compound & system & theory & remark & result \\
\hline
polar orthorhombic (Pca21) Hf0.5Zr0.5O2 with Y on 6.25% of the cation sites and compensating vacancies on 1.56% of the O sites & (001) film at 0% biaxial strain, one quasi-random Hf15Zr15Y2O63 cell, uniform polarization reversal with the polar and spacer layers swapping roles & HSE06 on r²SCAN+rVV10 geometries & - & calculated E$_{gap}$ (at the transition state) 5.24 eV \\
perovskite-type SrTiO$_3$ in which calcium replaces 4 of the strontium atoms in 8 formula units & one quasi-random cell, stress-free, space group Pmm2 & DD-PBE0 on r²SCAN+rVV10 geometries & not checked against measurements & calculated E$_{gap}$ 3.61 eV \\